DFT results

Task: estimate the r²SCAN result for AuYOSe (space group P4/nmm).
Answer: gold electric field gradient (Vzz) 4.42 ×10²¹ V/m², electric field gradient asymmetry η at the gold nucleus 0.00, size of the Au NMR quadrupolar coupling CQ 58.4 MHz and highest pure quadrupole resonance frequency of gold 29.2 MHz

Task: estimate the r²SCAN with HSE06 band edges result for Nb on Hf's site in HfZr3O8 (space group I-42m) (in the growth that favours it most).
Answer: formation energy in the +1 charge state with the Fermi level at the valence band maximum -3.85 eV, formation energy in the 0 charge state with the Fermi level at the valence band maximum 0.42 eV and formation energy in the -1 charge state with the Fermi level at the valence band maximum 5.05 eV

Task: estimate the r²SCAN+rVV10 result for PuPbCs2Se4 (space group P2/m).
Answer: average Bader volume per Cs atom 38.5 Å^3, average Bader volume per Pb atom 26.3 Å^3, average Bader volume per Pu atom 20.8 Å^3 and average Bader volume per Se atom 36.9 Å^3

Q: What does r²SCAN shifted to the HSE06 gap give for VLiSeS (space group P-3m1)?
A: The direct optical absorption coefficient α at λ = 589 nm is 31 per μm.

Q: What does r²SCAN + SOC give for Ti4MnFe (space group P4/mmm)?
A: The magnetic anisotropy constant K is -0.19 MJ/m³ and the E_MAE is -0.034 meV per magnetic atom.

Q: What does r²SCAN give for BaCaPt2As2 (space group P-3m1)?
A: The visible transmittance T_vis at a film thickness of 10 nm is 54 %.

Q: What does r²SCAN give for the Mössbauer hyperfine parameters of 189Os in Os2ReLa2B5 (space group C2)?
A: The Os quadrupole coupling constant is -9.02 mm/s, the osmium electric field gradient (Vzz) is -12.7 ×10²¹ V/m² and the electric field gradient asymmetry η at the osmium nucleus is 0.82.

Task: estimate the r²SCAN result for MoIr2Zn2 (space group Cmmm).
Answer: size of the Ir NMR quadrupolar coupling CQ 279 MHz and highest pure quadrupole resonance frequency of iridium 141 MHz